First-principles data

According to r2SCAN, an O atom (bonded to 1 In, 1 Ga and 1 Zn; 1.89 Å from the defect) at interstitial H (charge +1; as a hydroxyl; nearest metals In at 2.5 Å, Ga at 2.7 Å, In at 2.7 Å, In at 2.8 Å and In at 3.1 Å) in amorphous In-Ga-Zn oxide (In:Ga:Zn = 2:1:1) (remark: not checked against measurements; a learned potential made the glass; without the cell's charged background, about 0.2 eV higher per unit of positive charge; with the core hole its sign may differ) has an initial-state O 1s core-level binding energy shift relative to the O average in the defect-free film of 0.36 eV and an initial-state O 1s core-level binding energy shift relative to the same atom in the defect-free structure of 0.31 eV. At the r2SCAN level, the MnP-type NiSi(010) / 7 atomic planes of N-terminated rock-salt TiN(111) / bcc W(110) junction (listed from the bottom up, matched at 4:15:16 surface cells, strained by up to 4.1%, close-packed rows parallel) (remark: an idealized interface; a lower structure may exist) shows a d between TiN and overlying tungsten of 1.33 Å, a minimum N–W separation across the TiN/upper W interface of 2.09 Å and a minimum Ti–W separation across the TiN/upper W interface of 2.72 Å. At the HSE06 level, vanadium on W's site beside C on S's site in free-standing monolayer 2H-WS2 shows a most stable charge state for EF at midgap of -1 e, an upper end of the range of stable charges of 0.00 e and a minimum stable defect charge q_min of -1 e. According to r2SCAN+rVV10, MeOH adsorbed on GaN(0001), with OH on three in four of the top Ga atoms and H2O on the rest (molecular adsorbate, areal density 0.95 nm⁻²) (remark: the slab has an unscreened polarization field; the surface is metastable, as it has a lower form) has a slab deformation energy of 0.33 eV, an adsorbate contribution to the deformation energy of 0.06 eV, an E_int between the deformed adsorbate and surface of -1.19 eV, a nonlocal vdW term of the adsorption energy of -0.15 eV, a ZPE change on adsorption of 0.05 eV and a highest adsorbate harmonic frequency of 3108 cm⁻¹.